According to HSE06, a tantalum substitutional on aluminum (Ta_Al) in corundum (aluminum(III) oxide) (charge -1, spin 3/2, about C3 symmetry, nucleus: Al with 6 O at 1.84 to 2.01 Å, 3.51 Å from the atom with the most spin, mean of 3 alike) (remark: the isotropic part lacks core polarization) has an isotropic ²⁷Al hyperfine coupling a of 8.30 MHz and an axial ²⁷Al hyperfine coupling b (A∥ = a + 2b) of 0.68 MHz. According to HSE06, a sulfur substitutional on nitrogen (S_N) in 2H-aluminium nitride (charge 0, spin 1/2, about Cs symmetry, nucleus: Al with 4 N at 1.86 to 1.90 Å, 4.99 Å from the atom with the most spin, mean of 2 alike) (remark: the isotropic part lacks core polarization) has an isotropic ²⁷Al hyperfine coupling a of 38.9 MHz and an axial ²⁷Al hyperfine coupling b (A∥ = a + 2b) of 1.49 MHz.